Computed values

Pt3Cr (I4/mmm), neutral Pt-on-Cr antisite (Pt_Cr), 32-atom supercell | DFT-HSE06 | density of states within about 0.4 eV of the Fermi level: 0.707 states/eV per atom | spin polarisation near the Fermi level: -1.63 % | net spin moment of the cell: 4.256 μB | largest spin moment on one atom: 3.495 μB